DFT results

Q: What does PBEsol give for a neutral oxygen vacancy defect (next to 1 Te and 2 V) in NiTe2V2O10 in P-1, #2 (periodic cell with 30 atoms)?
A: The mean outward shift of the defect site's first shell of neighbours is -0.089 Å and the largest shift of a host atom is 0.463 Å.

Q: What does r2SCAN give for a neutral bromine antisite on the nickel site in FrNiBr3 in P6_3/mmc, #194 (periodic cell with 30 atoms)?
A: The mean outward shift of the defect site's first shell of neighbours is 0.346 Å and the largest shift of a host atom is 0.398 Å.